Computed values

TiPd₃ (No. 139) | GGA-PBEsol | ωp,min over all directions 3.65 eV | intraband plasma frequency maximised over crystal directions 4.26 eV | plasma frequency ωp along a 3.65 eV | ωp (E ∥ b) 3.65 eV | plasma frequency ωp along c 4.26 eV | r.m.s. velocity on the Fermi surface 3.96 10⁵ m/s
Lu₅RhAu₉ (No. 107) | r²SCAN | ωp,min over all directions 2.65 eV | intraband plasma frequency maximised over crystal directions 3.89 eV | plasma frequency ωp along a 3.89 eV | ωp (E ∥ b) 3.89 eV | plasma frequency ωp along c 2.65 eV | r.m.s. velocity on the Fermi surface 4.92 10⁵ m/s
MgAl7O (P4/nmm) | r²SCAN | ωp,min over all directions 0.66 eV | intraband plasma frequency maximised over crystal directions 10.53 eV | plasma frequency ωp along a 10.53 eV | ωp (E ∥ b) 10.53 eV | plasma frequency ωp along c 0.66 eV | r.m.s. velocity on the Fermi surface 12.47 10⁵ m/s
Cu₁₁CoIn₄S₁₆ (No. 115) | r²SCAN+rVV10 | ωp,min over all directions 2.64 eV | intraband plasma frequency maximised over crystal directions 2.67 eV | plasma frequency ωp along a 2.64 eV | ωp (E ∥ b) 2.64 eV | plasma frequency ωp along c 2.67 eV | r.m.s. velocity on the Fermi surface 2.83 10⁵ m/s
PtNbO₂ (No. 187) | r²SCAN | ωp,min over all directions 0.27 eV | intraband plasma frequency maximised over crystal directions 5.14 eV | plasma frequency ωp along a 5.14 eV | ωp (E ∥ b) 5.14 eV | plasma frequency ωp along c 0.27 eV | r.m.s. velocity on the Fermi surface 8.77 10⁵ m/s
Ga₃Al₄ (No. 166) | r²SCAN | ωp,min over all directions 8.76 eV | intraband plasma frequency maximised over crystal directions 9.69 eV | plasma frequency ωp along a 9.69 eV | ωp (E ∥ b) 9.69 eV | plasma frequency ωp along c 8.76 eV | r.m.s. velocity on the Fermi surface 12.37 10⁵ m/s
PbCuOSe (No. 129) | r²SCAN | ωp,min over all directions 1.25 eV | intraband plasma frequency maximised over crystal directions 3.48 eV | plasma frequency ωp along a 3.48 eV | ωp (E ∥ b) 3.48 eV | plasma frequency ωp along c 1.25 eV | r.m.s. velocity on the Fermi surface 3.73 10⁵ m/s
Fe₄Co₄Al₅Si₃ (No. 215) | r²SCAN | ωp,min over all directions 3.74 eV | intraband plasma frequency maximised over crystal directions 3.74 eV | plasma frequency ωp along a 3.74 eV | ωp (E ∥ b) 3.74 eV | plasma frequency ωp along c 3.74 eV | r.m.s. velocity on the Fermi surface 6.74 10⁵ m/s
Cu5Al9TiS20 (C2/m) | r²SCAN | ωp,min over all directions 1.58 eV | intraband plasma frequency maximised over crystal directions 2.28 eV | plasma frequency ωp along a 2.21 eV | ωp (E ∥ b) 2.28 eV | plasma frequency ωp along c 1.60 eV | r.m.s. velocity on the Fermi surface 2.41 10⁵ m/s
HfTaAl₆ (No. 107) | r²SCAN | ωp,min over all directions 3.57 eV | intraband plasma frequency maximised over crystal directions 4.95 eV | plasma frequency ωp along a 4.95 eV | ωp (E ∥ b) 4.95 eV | plasma frequency ωp along c 3.57 eV | r.m.s. velocity on the Fermi surface 6.42 10⁵ m/s
Mn2NTe (P4/nmm) | r²SCAN | ωp,min over all directions 0.27 eV | intraband plasma frequency maximised over crystal directions 3.20 eV | plasma frequency ωp along a 3.20 eV | ωp (E ∥ b) 3.20 eV | plasma frequency ωp along c 0.27 eV | r.m.s. velocity on the Fermi surface 3.87 10⁵ m/s
NaCoAs (No. 129) | r²SCAN | ωp,min over all directions 1.54 eV | intraband plasma frequency maximised over crystal directions 3.21 eV | plasma frequency ωp along a 3.21 eV | ωp (E ∥ b) 3.21 eV | plasma frequency ωp along c 1.54 eV | r.m.s. velocity on the Fermi surface 2.77 10⁵ m/s
Sr3LaTi4N8 (Pmm2) | r²SCAN | ωp,min over all directions 1.29 eV | intraband plasma frequency maximised over crystal directions 2.34 eV | plasma frequency ωp along a 2.34 eV | ωp (E ∥ b) 1.29 eV | plasma frequency ωp along c 1.30 eV | r.m.s. velocity on the Fermi surface 2.79 10⁵ m/s
Y₃NiRh₂ (No. 164) | r²SCAN | ωp,min over all directions 5.19 eV | intraband plasma frequency maximised over crystal directions 5.24 eV | plasma frequency ωp along a 5.24 eV | ωp (E ∥ b) 5.24 eV | plasma frequency ωp along c 5.19 eV | r.m.s. velocity on the Fermi surface 6.06 10⁵ m/s
IrPt3Ag4As (Amm2) | r²SCAN+rVV10 | ωp,min over all directions 4.73 eV | intraband plasma frequency maximised over crystal directions 5.64 eV | plasma frequency ωp along a 5.64 eV | ωp (E ∥ b) 5.12 eV | plasma frequency ωp along c 4.73 eV | r.m.s. velocity on the Fermi surface 6.48 10⁵ m/s
PbBi₃ (No. 166) | r²SCAN+D4 | ωp,min over all directions 2.86 eV | intraband plasma frequency maximised over crystal directions 3.30 eV | plasma frequency ωp along a 3.30 eV | ωp (E ∥ b) 3.30 eV | plasma frequency ωp along c 2.86 eV | r.m.s. velocity on the Fermi surface 5.69 10⁵ m/s
Ba4Ir6O19 (I23) | r²SCAN | ωp,min over all directions 0.91 eV | intraband plasma frequency maximised over crystal directions 0.91 eV | plasma frequency ωp along a 0.91 eV | ωp (E ∥ b) 0.91 eV | plasma frequency ωp along c 0.91 eV | r.m.s. velocity on the Fermi surface 1.23 10⁵ m/s
In7Se2S7 (C2/m) | r²SCAN+rVV10 | ωp,min over all directions 2.12 eV | intraband plasma frequency maximised over crystal directions 4.02 eV | plasma frequency ωp along a 2.20 eV | ωp (E ∥ b) 4.02 eV | plasma frequency ωp along c 2.37 eV | r.m.s. velocity on the Fermi surface 6.07 10⁵ m/s
Tb₃ZrS₆ (No. 58) | r²SCAN | ωp,min over all directions 0.91 eV | intraband plasma frequency maximised over crystal directions 3.02 eV | r.m.s. velocity on the Fermi surface 3.26 10⁵ m/s | ρ0λ 58.1 10⁻¹⁶ Ω m² | resistivity times electron mean free path along the axis where the product is smallest 25.4 10⁻¹⁶ Ω m² | ρλ along the worst axis 175.6 10⁻¹⁶ Ω m²
Pr₂₃Os₇Cd₄ (No. 186) | r²SCAN | ωp,min over all directions 0.81 eV | intraband plasma frequency maximised over crystal directions 0.90 eV | plasma frequency ωp along a 0.90 eV | ωp (E ∥ b) 0.90 eV | plasma frequency ωp along c 0.81 eV | vF 1.00 10⁵ m/s
TaW₂ (No. 69) | r²SCAN | ωp,min over all directions 6.58 eV | intraband plasma frequency maximised over crystal directions 7.18 eV | plasma frequency ωp along a 7.18 eV | ωp (E ∥ b) 6.97 eV | plasma frequency ωp along c 6.58 eV | r.m.s. velocity on the Fermi surface 8.57 10⁵ m/s
Tb2Sc3S7 (C2/m) | r²SCAN | ωp,min over all directions 0.78 eV | intraband plasma frequency maximised over crystal directions 3.21 eV | r.m.s. velocity on the Fermi surface 5.36 10⁵ m/s | ρ0λ 61.4 10⁻¹⁶ Ω m² | resistivity times electron mean free path along the axis where the product is smallest 26.9 10⁻¹⁶ Ω m² | ρλ along the worst axis 409.2 10⁻¹⁶ Ω m²
YZnGa2 (Cmcm) | r²SCAN | ωp,min over all directions 3.50 eV | intraband plasma frequency maximised over crystal directions 4.98 eV | plasma frequency ωp along a 4.87 eV | ωp (E ∥ b) 3.50 eV | plasma frequency ωp along c 4.98 eV | r.m.s. velocity on the Fermi surface 7.07 10⁵ m/s
L10 CoNi (P4/mmm) | r²SCAN | ωp,min over all directions 7.17 eV | intraband plasma frequency maximised over crystal directions 7.57 eV | plasma frequency ωp along a 7.57 eV | ωp (E ∥ b) 7.57 eV | plasma frequency ωp along c 7.17 eV | r.m.s. velocity on the Fermi surface 6.12 10⁵ m/s